With MACE-MPA-0 (machine-learned potential), we obtain for WNbC2 (space group Pmm2) (on the lattice of WMoC2) (remark: without LO-TO splitting) a highest-frequency Γ mode without LO–TO splitting of 662 cm-1.

With QSGW, we obtain for BeCdO2 (space group I-42d, No. 122) (at a pressure of 12 GPa) a calculated minimum direct energy gap of 4.336 eV.

Calculations on BeMgZn2Te4 (space group P-42m, No. 111) with r²SCAN yield a volume per atom of 28.2 Å³ per atom.

Calculations on YNiRh (space group P-6m2, No. 187) with HSE yield a B_0 of 122 GPa.